DFT results

When a surface Co atom (bonded to 7 Si, and to Si of the adsorbate; 0.5 Å below the adsorbate-free surface's top heavy atom) beside reacted SiH3(NMe2) (split into C2H8NSi (on Co and Si) and H (on Co and Si)) on pristine CoSi₂(111) terminated by a complete Si–Co–Si triple layer (surface concentration Γ = 0.91 nm⁻²) is calculated with r2SCAN+rVV10 (remark: other products may be lower), the shortest bond length Co-Si is 2.23 Å, the longest bond length Co-Si is 2.43 Å and the bond length Co-Si (to the adsorbate) is 2.25 Å.